DFT results

We ran DFT (r2SCAN) on NiRh<sub>2</sub>Sc<sub>4</sub> (R-3m, rhombohedral) and found that its Sc 3d orbital occupancy per atom is 1.8, its barycentre of the filled part of the Sc 3d band referenced to the Fermi energy is -2.07 eV, its Ni 3d orbital occupancy per atom is 8.9, its barycentre of the filled part of the Ni 3d band referenced to the Fermi energy is -1.95 eV, its Rh 4d orbital occupancy per atom is 8.5 and its barycentre of the filled part of the Rh 4d band referenced to the Fermi energy is -2.89 eV.
We ran DFT (r2SCAN) on Ba<sub>2</sub>Cu<sub>3</sub>PdSn<sub>4</sub> (P-4m2, tetragonal) and found that its Ba 5p orbital occupancy per atom is 6.0, its barycentre of the filled part of the Ba 5p band referenced to the Fermi energy is -13.43 eV, its Pd 4d orbital occupancy per atom is 9.4, its barycentre of the filled part of the Pd 4d band referenced to the Fermi energy is -3.13 eV, its Cu 3d orbital occupancy per atom is 9.8 and its barycentre of the filled part of the Cu 3d band referenced to the Fermi energy is -3.00 eV.
When C<sub>16</sub>H<sub>13</sub>Cl<sub>5</sub>CoN<sub>4</sub> (P-1, triclinic) is calculated with r2SCAN+rVV10, the H 1s orbital occupancy per atom is 0.6, the occupied H 1s band center relative to the valence band maximum is -7.33 eV, the Cl 3p orbital occupancy per atom is 5.7 and the occupied Cl 3p band center relative to the valence band maximum is -2.30 eV.
When F<sub>6</sub>FeFr<sub>2</sub>Rb (Fm-3m, cubic) is calculated with r2SCAN+U, the Rb 4p orbital occupancy per atom is 6.0, the occupied Rb 4p band center relative to the valence band maximum is -7.89 eV, the Fe 3d orbital occupancy per atom is 5.5, the occupied Fe 3d band center relative to the valence band maximum is -4.95 eV, the F 2p orbital occupancy per atom is 5.8 and the occupied F 2p band center relative to the valence band maximum is -1.84 eV.
When C<sub>6</sub>H<sub>8</sub>CdN<sub>10</sub>O<sub>4</sub> (C2/c, monoclinic) is calculated with r2SCAN+rVV10, the Cd 4d orbital occupancy per atom is 10, the occupied Cd 4d band center relative to the valence band maximum is -6.60 eV, the C 2p orbital occupancy per atom is 2.2, the occupied C 2p band center relative to the valence band maximum is -6.16 eV, the O 2p orbital occupancy per atom is 4.8 and the occupied O 2p band center relative to the valence band maximum is -3.23 eV.
When CuIrO<sub>6</sub>Te (C2/c, monoclinic) is calculated with r2SCAN+U, the Cu 3d orbital occupancy per atom is 9.2, the barycentre of the filled part of the Cu 3d band referenced to the Fermi energy is -4.10 eV, the Ir 5d orbital occupancy per atom is 6.6, the barycentre of the filled part of the Ir 5d band referenced to the Fermi energy is -3.52 eV, the Te 5s orbital occupancy per atom is 0.8 and the barycentre of the filled part of the Te 5s band referenced to the Fermi energy is -10.51 eV.
When CaGeIrO5 (C2/c) is calculated with DFT (r2SCAN), the O 2p orbital occupancy per atom is 5.0 and the occupied O 2p band center relative to the valence band maximum is -4.37 eV.
When Ca<sub>2</sub>Ga<sub>2</sub>LaPd<sub>4</sub> (C2/m, monoclinic) is calculated with DFT (r2SCAN), the La 5d orbital occupancy per atom is 2.0, the barycentre of the filled part of the La 5d band referenced to the Fermi energy is -2.52 eV, the La 4f orbital occupancy per atom is 0.2, the barycentre of the filled part of the La 4f band referenced to the Fermi energy is -2.12 eV, the Pd 4d orbital occupancy per atom is 9.4 and the barycentre of the filled part of the Pd 4d band referenced to the Fermi energy is -3.31 eV.
When Fe<sub>3</sub>Ni<sub>2</sub>O<sub>24</sub>P<sub>6</sub>W (R3, rhombohedral) is calculated with r2SCAN+U, the Ni 3d orbital occupancy per atom is 8.2, the occupied Ni 3d band center relative to the valence band maximum is -3.82 eV, the Fe 3d orbital occupancy per atom is 5.6, the occupied Fe 3d band center relative to the valence band maximum is -6.46 eV, the W 5d orbital occupancy per atom is 3.3 and the occupied W 5d band center relative to the valence band maximum is -5.16 eV.
When BaP3 (C2/m) is calculated with r2SCAN+rVV10, the Ba 5p orbital occupancy per atom is 6.0, the occupied Ba 5p band center relative to the valence band maximum is -13.09 eV, the P 3p orbital occupancy per atom is 3.8 and the occupied P 3p band center relative to the valence band maximum is -3.25 eV.
When ZrTi2NbN4 (P2/m) is calculated with DFT (r2SCAN), the Zr 4d orbital occupancy per atom is 2.5, the barycentre of the filled part of the Zr 4d band referenced to the Fermi energy is -4.59 eV, the Ti 3d orbital occupancy per atom is 2.4, the barycentre of the filled part of the Ti 3d band referenced to the Fermi energy is -4.07 eV, the Nb 4d orbital occupancy per atom is 3.5 and the barycentre of the filled part of the Nb 4d band referenced to the Fermi energy is -4.01 eV.
We ran DFT (r2SCAN) on Al<sub>4</sub>Ca<sub>3</sub>Zn (Pmmn, orthorhombic) and found that its Zn 3d orbital occupancy per atom is 9.9, its barycentre of the filled part of the Zn 3d band referenced to the Fermi energy is -7.66 eV, its Al 3p orbital occupancy per atom is 2.9 and its barycentre of the filled part of the Al 3p band referenced to the Fermi energy is -2.30 eV.
When CrGa<sub>2</sub>Ir (Fm-3m, cubic) is calculated with DFT (r2SCAN), the Cr 3d orbital occupancy per atom is 5.1, the barycentre of the filled part of the Cr 3d band referenced to the Fermi energy is -2.70 eV, the Ir 5d orbital occupancy per atom is 8.1, the barycentre of the filled part of the Ir 5d band referenced to the Fermi energy is -3.57 eV, the Ga 4s orbital occupancy per atom is 1.0 and the barycentre of the filled part of the Ga 4s band referenced to the Fermi energy is -8.19 eV.
We ran DFT (r2SCAN) on Zr3Au2Al4 (C2/m) and found that its Zr 4d orbital occupancy per atom is 3.2, its barycentre of the filled part of the Zr 4d band referenced to the Fermi energy is -2.04 eV, its Au 5d orbital occupancy per atom is 9.5, its barycentre of the filled part of the Au 5d band referenced to the Fermi energy is -5.57 eV, its Al 3p orbital occupancy per atom is 2.4 and its barycentre of the filled part of the Al 3p band referenced to the Fermi energy is -3.10 eV.
We ran DFT (r2SCAN) on RhIrPt (I4mm) and found that its Rh 4d orbital occupancy per atom is 8.1, its barycentre of the filled part of the Rh 4d band referenced to the Fermi energy is -3.25 eV, its Ir 5d orbital occupancy per atom is 7.8, its barycentre of the filled part of the Ir 5d band referenced to the Fermi energy is -3.77 eV, its Pt 5d orbital occupancy per atom is 8.9 and its barycentre of the filled part of the Pt 5d band referenced to the Fermi energy is -3.96 eV.
When C<sub>6</sub>H<sub>4</sub>N<sub>3</sub>Cl (P-1, triclinic) is calculated with r2SCAN+rVV10, the Cl 3p orbital occupancy per atom is 5.0 and the occupied Cl 3p band center relative to the valence band maximum is -3.93 eV.
When C<sub>2</sub>Ca<sub>11</sub>N<sub>10</sub> (P4<sub>2</sub>/mnm, tetragonal) is calculated with DFT (r2SCAN), the C 2p orbital occupancy per atom is 2.0, the occupied C 2p band center relative to the valence band maximum is -7.19 eV, the N 2p orbital occupancy per atom is 4.6 and the occupied N 2p band center relative to the valence band maximum is -2.14 eV.
When Fe<sub>2</sub>TaY (P4/mmm, tetragonal) is calculated with DFT (r2SCAN), the Y 4d orbital occupancy per atom is 2.3, the barycentre of the filled part of the Y 4d band referenced to the Fermi energy is -1.76 eV, the Ta 5d orbital occupancy per atom is 4.1, the barycentre of the filled part of the Ta 5d band referenced to the Fermi energy is -2.68 eV, the Fe 3d orbital occupancy per atom is 6.7 and the barycentre of the filled part of the Fe 3d band referenced to the Fermi energy is -2.57 eV.
When AgLuO<sub>8</sub>W<sub>2</sub> (C2/m, monoclinic) is calculated with DFT (r2SCAN), the W 5d orbital occupancy per atom is 3.1, the occupied W 5d band center relative to the valence band maximum is -4.66 eV, the O 2p orbital occupancy per atom is 4.8 and the occupied O 2p band center relative to the valence band maximum is -3.00 eV.
When CuLaSSe<sub>2</sub>Sr (Cmcm, orthorhombic) is calculated with r2SCAN+rVV10, the La 5d orbital occupancy per atom is 1.9, the La 4f orbital occupancy per atom is 0.2, the occupied La 4f band center relative to the valence band maximum is -1.41 eV, the Cu 3d orbital occupancy per atom is 9.8, the occupied Cu 3d band center relative to the valence band maximum is -1.65 eV and the Se 4p orbital occupancy per atom is 4.9.
When Cs<sub>4</sub>I<sub>5</sub>K (I4/mmm, tetragonal) is calculated with r2SCAN+rVV10, the Cs 5p orbital occupancy per atom is 6.0, the occupied Cs 5p band center relative to the valence band maximum is -6.85 eV, the K 3p orbital occupancy per atom is 6.0, the occupied K 3p band center relative to the valence band maximum is -12.51 eV, the I 5p orbital occupancy per atom is 5.8 and the occupied I 5p band center relative to the valence band maximum is -0.40 eV.
We ran DFT (r2SCAN) on Ga<sub>2</sub>LaMg<sub>6</sub> (P4/mmm, tetragonal) and found that its La 5d orbital occupancy per atom is 2.3, its barycentre of the filled part of the La 5d band referenced to the Fermi energy is -1.75 eV, its La 4f orbital occupancy per atom is 0.1, its barycentre of the filled part of the La 4f band referenced to the Fermi energy is -1.17 eV, its Ga 4s orbital occupancy per atom is 1.3 and its barycentre of the filled part of the Ga 4s band referenced to the Fermi energy is -6.33 eV.
We ran DFT (r2SCAN) on MgPtPuO6 (P-31c) and found that its Pt 5d orbital occupancy per atom is 7.5, its occupied Pt 5d band center relative to the valence band maximum is -4.37 eV, its Pu 6d orbital occupancy per atom is 1.5, its occupied Pu 6d band center relative to the valence band maximum is -4.61 eV, its Pu 5f orbital occupancy per atom is 4.8 and its occupied Pu 5f band center relative to the valence band maximum is -1.85 eV.
When KNa<sub>3</sub>Se<sub>6</sub>Zr<sub>2</sub> (C2/m, monoclinic) is calculated with r2SCAN+rVV10, the K 3p orbital occupancy per atom is 6.0, the occupied K 3p band center relative to the valence band maximum is -12.68 eV, the Zr 4d orbital occupancy per atom is 2.6, the Se 4p orbital occupancy per atom is 4.9 and the occupied Se 4p band center relative to the valence band maximum is -1.77 eV.